First-principles data

According to PET-OMat-S (machine-learned potential), a (010)-oriented surface of Mn2HfWO8 [Cmmm] (3.5 Å film) (remark: not the ground state) has a surface energy per unit area of 0.42 J/m^2.
According to TM, the (11-20) surface of HfZr2NbN4 [R3m] (4.8 Å film) (remark: doubtful: it includes the strain energy of another functional's geometry) has a surface energy per unit area of 2.97 J/m^2.
According to SOGGA, a (100)-oriented surface of RaMnSbF [P4/nmm] (9.0 Å film) (remark: not the ground state; doubtful: it includes the strain energy of another functional's geometry) has a surface energy per unit area of 0.48 J/m^2.
According to AM05, a (11-20)-oriented surface of cesium hexafluoroiodate(V) [R-3] (8.1 Å film) (remark: doubtful: it includes the strain energy of another functional's geometry) has a surface energy per unit area of 0.14 J/m^2.